* O adsorbed on clean Al(110), coverage 8.9 nm⁻², removal of one surface atom as Al(g), 0.90 nm² surface cell: RPBE//r2SCAN+rVV10 (remark: not checked against measurements; a rebuilt layer, which a real surface needn't reach; an upper bound) energy of removal at the most favourable site found, using surface ligands where any are needed 3.16 eV
* N adsorbed on clean Cu(100), coverage 7.9 nm⁻², removal of one surface atom as Cu(g), 1.01 nm² surface cell: r2SCAN+rVV10 (remark: not checked against measurements; an upper bound) energy of removal at the most favourable site found, using surface ligands where any are needed 4.71 eV
* initially bare TiN(111), ending in Ti, after replacing 1.1 N per nm² by 3 Cl each, removal of one surface atom as Ti(g), 0.93 nm² surface cell: r2SCAN+rVV10 (remark: not checked against measurements; an upper bound; its electronic state is in doubt) energy of removal at the most favourable site found, using surface ligands where any are needed 6.10 eV
* fluorinated wurtzite ZnO(0001), with 5.6 bridging F per nm², after adsorbing 1.8 HF per nm², removal of one surface atom as ZnF2(g), 1.08 nm² cell: HSE06//r2SCAN+rVV10 (remark: not checked against measurements; a rebuilt layer, which a real surface needn't reach; an upper bound; the polar slab has an unscreened field) energy of removal at the most favourable site found, using surface ligands where any are needed 3.37 eV
* initially bare bixbyite In2O3(111), after adsorbing 6.8 HBr per nm², removal of one surface atom as H2O(g), 1.78 nm² cell: HSE06//r2SCAN+rVV10 (remark: not checked against measurements; a rebuilt layer, which a real surface needn't reach; an upper bound) energy of removal at the most favourable site found, using surface ligands where any are needed 0.27 eV
* initially bare InP(110), after adsorbing 12.2 F per nm², removal of one surface atom as PF3(g), 1.47 nm² cell: RPBE//r2SCAN+rVV10 (remark: not checked against measurements; a rebuilt layer, which a real surface needn't reach; an upper bound) energy of removal at the most favourable site found, using surface ligands where any are needed 0.11 eV
* Br-substituted β-Ga<sub>2</sub>O<sub>3</sub>(010) (rearranged, initially clean, 2.9 O replaced per nm², 2 Br per replaced O), removal of one surface atom as GaBr3(g), 1.37 nm² surface cell: r2SCAN+rVV10 (remark: not checked against measurements; a rebuilt layer, which a real surface needn't reach; an upper bound) energy of removal at the most favourable site found, using surface ligands where any are needed 3.86 eV
* dimer-reconstructed Si(100)-(2×1) surface, each dimer atom capped by one H, after uptake of 5.1 HCl nm⁻², removal of one surface atom as SiCl2(g), 1.18 nm² surface cell: rev-vdW-DF2//r2SCAN+rVV10 (remark: not checked against measurements; a rebuilt layer, which a real surface needn't reach; an upper bound) energy of removal at the most favourable site found, using surface ligands where any are needed 1.67 eV